DFT results

| Compound | Symmetry | Case | Functional | ΔE_sub [eV] |
|---|---|---|---|---|
| 2H-TaS2 | P63/mmc | Bi replacing S, sublattice concentration 1/16 | PBE+D3(BJ) | 2.22 |